DFT results

HoCuS2 [Pnma] was studied in DFT-HSE06 (remark: 4f levels left out), where its calculated energy gap equals 2.62 eV.